Simulation summary

Formula  Space group  Theory  Theoretical density [g/cm3]  E_hull (compound itself excluded from the hull) [meV atom⁻¹]  Cohesive energy [eV atom⁻¹]  Electronic density of states at the Fermi level N(EF) [per eV per atom]
La4GeI5  C2/m  r²SCAN+rVV10  5.48  10  4.37  0.47